Calculated properties

compound	case	theory	remark	0 K thermochemical threshold energy [eV]
gas-phase dissociative electron attachment e⁻ + Si(NEt2)(OMe)3 → Si(OMe)3⁻ + NEt2	-	B2GP-PLYP-D3(BJ)//ωB97X-D3(BJ)	not checked against measurements	3.04
RuCl(CO)⁻ formation by electron attachment to gas-phase RuCl2(CO) with loss of a neutral chlorine atom	-	PBE0-D3(BJ)//ωB97X-D3(BJ)	not checked against measurements	0.98
electron-attachment-induced CO loss from gas-phase Pd(CO)4 giving Pd(CO)3⁻	-	PBE0-D3(BJ)//ωB97X-D3(BJ)	not checked against measurements	-0.49
O⁻ formation from gaseous PtOCl2 by electron-induced ion-pair dissociation, leaving PtCl2⁺	-	CCSD(T)//ωB97X-D3(BJ)	not checked against measurements; a ground state's spin is unsure	11.72
gas-phase dissociative ionization e⁻ + SiI(OMe)2 → SiI(OMe) + OCH3⁺ (rearranged) + 2 e⁻	-	PBE0-D3(BJ)//ωB97X-D3(BJ)	not checked against measurements	10.25
gas-phase dissociative electron attachment e⁻ + RhCp(CNMe) → RhCp + CNMe⁻ (as loosely held pieces)	CNMe: methyl isocyanide	r2SCAN-D4//ωB97X-D3(BJ)	not checked against measurements; a ground state's spin is unsure	2.37
gas-phase dissociative ionization e⁻ + GaMe(OEt) → GaMe + OEt⁺ (rearranged) + 2 e⁻	-	B2GP-PLYP-D3(BJ)//ωB97X-D3(BJ)	not checked against measurements	8.65
electron-attachment-induced H2O loss from gas-phase CuCl(OH2) giving CuCl⁻	-	PBE0-D3(BJ)//ωB97X-D3(BJ)	not checked against measurements	-0.24
electron-impact ion-pair formation from gas-phase Pt(CO)2(OH2) producing Pt(CO)(OH2)⁻ and CO⁺	-	CCSD(T)//ωB97X-D3(BJ)	not checked against measurements	14.21
the gas-phase ion-pair formation e⁻ + SiFBr2 → SiFBr⁺ + Br⁻ + e⁻	-	CCSD(T)//ωB97X-D3(BJ)	not checked against measurements	8.61
gas-phase dissociative ionization e⁻ + InMe3(thf) → InMe3 + THF⁺ + 2 e⁻	thf: tetrahydrofuran	B2GP-PLYP-D3(BJ)//ωB97X-D3(BJ)	not checked against measurements	9.96
the gas-phase ion-pair formation e⁻ + BH3(NH3) → BH2(NH3)⁺ + H⁻ + e⁻	-	PBE0-D3(BJ)//ωB97X-D3(BJ)	not checked against measurements	9.34
the gas-phase dissociative electron attachment e⁻ + Al(nPr)Cl2 → Al(nPr)Cl⁻ + Cl	-	PBE0-D3(BJ)//ωB97X-D3(BJ)	not checked against measurements	3.55
gas-phase dissociative ionization e⁻ + GeMe3Cl → GeMe3⁺ + Cl + 2 e⁻	-	r2SCAN-D4//ωB97X-D3(BJ)	not checked against measurements	10.80
gas-phase ion-pair formation e⁻ + LaCl2(SMe) → LaCl2⁺ + SMe⁻ + e⁻	-	B2GP-PLYP-D3(BJ)//ωB97X-D3(BJ)	not checked against measurements	7.96
the gas-phase dissociative electron attachment e⁻ + IrCl3(NH2) → IrCl3⁻ + NH2	-	ωB97M-V//ωB97X-D3(BJ)	not checked against measurements; a ground state's spin is unsure	-1.02
gas-phase dissociative electron attachment e⁻ + SnCl4(SMe2) → SnCl4⁻ + Me2S	-	B2GP-PLYP-D3(BJ)//ωB97X-D3(BJ)	not checked against measurements	-1.90
gas-phase dissociative electron attachment e⁻ + Ge(tBu)Cl3 → Ge(tBu)Cl2 + Cl⁻	-	ωB97M-V//ωB97X-D3(BJ)	not checked against measurements	0.42
gas-phase reaction e + RuHCl3 → RuHCl2 + Cl⁺ + 2e	-	PBE0-D3(BJ)//ωB97X-D3(BJ)	not checked against measurements; a ground state's spin is unsure	15.39
the gas-phase dissociative ionization e⁻ + CH2SiH3 → SiH3⁺ + CH2 + 2 e⁻	parent molecule: silylmethyl radical	PBE0-D3(BJ)//ωB97X-D3(BJ)	not checked against measurements	12.30
gas-phase dissociative ionization e⁻ + IrCp(CO)2 → Ir(CO)2 + Cp⁺ + 2 e⁻	-	B2GP-PLYP-D3(BJ)//ωB97X-D3(BJ)	not checked against measurements	12.57
gas-phase ion-pair formation e⁻ + In(allyl) → In⁺ + allyl⁻ + e⁻	-	ωB97M-V//ωB97X-D3(BJ)	not checked against measurements; a structure keeps a stray imaginary mode	7.15
gas-phase ion-pair formation e⁻ + GeMe(NH2) → Ge(NH2)⁺ + CH3⁻ + e⁻	-	r2SCAN-D4//ωB97X-D3(BJ)	not checked against measurements	9.65
gas-phase dissociative ionization e⁻ + BMe(OEt) → B(OEt) + CH3⁺ + 2 e⁻	-	CCSD(T)//ωB97X-D3(BJ)	not checked against measurements	12.09